{"formula": "NiTe3", "sg": "P-3m1, No. 164", "case": "compare: mixture", "xc": "DFT-LDA", "LDA equilibrium volume [Å³/atom]": 23.45, "E_f (LDA) [eV/atom]": -0.139}
{"formula": "LiLa4Zn3", "sg": "I4/mmm, No. 139", "xc": "r2SCAN meta-GGA", "crystal density [g/cm³]": 5.83, "energy above the convex hull of competing phases [meV/atom]": 13, "E_coh [eV/atom]": 2.96, "electronic DOS g(EF) [per eV per atom]": 0.90}